compound & system & theory & remark & result \\
\hline
tetragonal HfO₂:Ge (P42/nmc, Ge at 18.8% of cations) & σ = 0, single SQS configuration, Hf₂₆Ge₆O₆₄ & r2SCAN+rVV10 & the tetragonal cell is distorted, and is tetragonal only on average & average Born effective charge of Ge 4.16 e; average Born effective charge of Hf 5.16 e; average Born effective charge of O -2.49 e \\
monoclinic (P21/c) ZrO2 with Ge on 6.25% of the cation sites and uncompensated vacancies on 1.56% of the O sites & stress-free, one quasi-random Zr30Ge2O63 cell & r2SCAN+rVV10 & - & average Born effective charge of Ge 3.62 e; average Born effective charge of Zr 5.29 e; average Born effective charge of O -2.63 e \\
monoclinic (P21/c) ZrO2 with Ge on 6.25% of the cation sites & clamped to the polar phase's (001) plane at -3% biaxial strain, in its own lowest orientation, one quasi-random Zr30Ge2O64 cell & r2SCAN+rVV10 & - & average Born effective charge of Ge 4.50 e; average Born effective charge of Zr 5.30 e; average Born effective charge of O -2.62 e \\
polar orthorhombic (Pca21) Hf0.5Zr0.5O2 with Ge on 6.25% of the cation sites & (111) film at -2% biaxial strain, one quasi-random Hf15Zr15Ge2O64 cell & r2SCAN+rVV10 & - & average Born effective charge of Ge 4.43 e; average Born effective charge of Hf 5.23 e; average Born effective charge of Zr 5.32 e; average Born effective charge of O -2.61 e \\
Pca2₁ ZrO₂ with 6.25% Ge on the cation sites & σ = 0, single SQS configuration, Zr₃₀Ge₂O₆₄ & r2SCAN+rVV10 & - & average Born effective charge of Ge 4.45 e; average Born effective charge of Zr 5.36 e; average Born effective charge of O -2.65 e \\
polar orthorhombic (Pca21) ZrO₂ with 12.5% Ge on the cation sites, the dopants clustered on neighbouring sites & no applied stress or strain, modeled with a Zr₂₈Ge₄O₆₄ cell & r2SCAN+rVV10 & - & average Born effective charge of Ge 4.53 e; average Born effective charge of Zr 5.35 e; average Born effective charge of O -2.62 e \\
monoclinic (P21/c) ZrO2 with Ge on 6.25% of the cation sites and uncompensated vacancies on 3.12% of the O sites & stress-free, one quasi-random Zr30Ge2O62 cell & r2SCAN+rVV10 & - & average Born effective charge of Ge 2.86 e; average Born effective charge of Zr 5.31 e; average Born effective charge of O -2.66 e \\
Pca2₁ ZrO₂ with 9.38% Ge on the cation sites & σ = 0, single SQS configuration, Zr₂₉Ge₃O₆₄ & r2SCAN+rVV10 & the polar phase is strongly distorted & average Born effective charge of Ge 4.44 e; average Born effective charge of Zr 5.36 e; average Born effective charge of O -2.64 e \\
Ge- and Ti-codoped o-Hf₀.₅Zr₀.₅O₂ (Pca2₁), Ge at 6.25% and Ti at 6.25% of the cation sublattice & σ = 0, single SQS configuration, Hf₁₄Zr₁₄Ge₂Ti₂O₆₄ & r2SCAN+rVV10 & - & average Born effective charge of Ge 4.43 e; average Born effective charge of Hf 5.27 e; average Born effective charge of Zr 5.34 e; average Born effective charge of Ti 5.31 e; average Born effective charge of O -2.62 e \\
P42/nmc ZrO₂ containing 3.12 cation% Ge and non-compensating O vacancies on 1.56% of the O sublattice & σ = 0, single SQS configuration, Zr₃₁GeO₆₃ & r2SCAN+rVV10 & - & average Born effective charge of Ge 2.84 e; average Born effective charge of Zr 5.45 e; average Born effective charge of O -2.73 e \\
polar orthorhombic (Pca2_1) Hf₀.₅Zr₀.₅O₂, Ge on 3.12% of cation sites, uncompensated O vacancies on 1.56% of O sites & σ = 0, single SQS configuration, Zr₁₆Hf₁₅GeO₆₃ & r2SCAN+rVV10 & - & average Born effective charge of Ge 3.02 e; average Born effective charge of Hf 5.26 e; average Born effective charge of Zr 5.32 e; average Born effective charge of O -2.65 e \\
polar orthorhombic (Pca2_1) Hf₀.₅Zr₀.₅O₂, Ge on 6.25% of cation sites, uncompensated O vacancies on 1.56% of O sites & σ = 0, single SQS configuration, Hf₁₅Zr₁₅Ge₂O₆₃ & r2SCAN+rVV10 & - & average Born effective charge of Ge 3.63 e; average Born effective charge of Hf 5.24 e; average Born effective charge of Zr 5.33 e; average Born effective charge of O -2.63 e \\
monoclinic (P21/c) Hf0.5Zr0.5O2 with Ge on 3.12% of the cation sites and Ti on 3.12% of the cation sites & stress-free, one quasi-random Hf15Zr15GeTiO64 cell & r2SCAN+rVV10 & - & average Born effective charge of Ge 4.45 e; average Born effective charge of Hf 5.18 e; average Born effective charge of Zr 5.27 e; average Born effective charge of Ti 5.14 e; average Born effective charge of O -2.60 e \\
Pca2₁ Hf₀.₅Zr₀.₅O₂ with 9.38% Ge on the cation sites & σ = 0, single SQS configuration, Zr₁₅Hf₁₄Ge₃O₆₄ & r2SCAN+rVV10 & - & average Born effective charge of Ge 4.42 e; average Born effective charge of Hf 5.24 e; average Born effective charge of Zr 5.30 e; average Born effective charge of O -2.60 e \\